DFT results

1. Pt5Al3 [Pbam]: DFT-PBEsol net magnetic moment 0.00 μB/atom
2. perovskite SrVO3: r2SCAN+DMFT at 600 K, paramagnetic largest instantaneous local moment along one axis by DMFT 1.56 μB, paramagnet's largest lasting local moment along one axis by DMFT 0.39 μB, gap of the paramagnet by DMFT 0.0 eV